Computed values

crystal & symmetry & system & functional & remark & result \\
\hline
Y-doped wurtzite AlN with Y on 16.7% of cation sites & - & single-domain (0001) epitaxial film, 0% biaxial strain, alloy modeled by one Al$_{40}$Y$_{8}$N$_{48}$ SQS & DFT-LDA & not checked against measurements & C$_{11}$ 312 GPa; C$_{12}$ 144 GPa; C$_{13}$ 124 GPa; C$_{33}$ 278 GPa; C$_{44}$ 92 GPa \\
Mo$_{2}$CoB$_{2}$ & Immm & (101) surface orientation, in-plane transport direction orthogonal to [11$\bar{1}$], no grain boundaries, purely diffuse surface scattering & r2SCAN + a Boltzmann size-effect model & not checked against measurements; its bulk resistivity comes from a calculation that missed its lab check & resistivity of a 5 nm wide square wire at 295 K 37.2 μΩ-cm; resistivity of a 10 nm wide square wire at 295 K 27.3 μΩ-cm; resistivity of a 20 nm wide square wire at 295 K 22.6 μΩ-cm \\
the gas-phase ion-pair formation e⁻ + Te(CF3)Cl → TeCl⁻ + CF3⁺ + e⁻ & - & - & CCSD(T)//ωB97X-D3(BJ) & not checked against measurements & reaction threshold energy from thermochemistry at 0 K 8.78 eV \\
one Cr atom on free-standing monolayer 1T-PtS2 with one S vacancy in the upper face & - & - & HSE06+rVV10 on r2SCAN+rVV10 geometries & not checked against measurements; from below, a trap on the path costs more to leave; assumes that the spin changes freely & out-of-plane diffusion barrier across the sheet from the top side, from the landing site 2.49 eV; bottom-to-top penetration barrier (E$_{b}$) from the as-landed adsorbed state 2.25 eV \\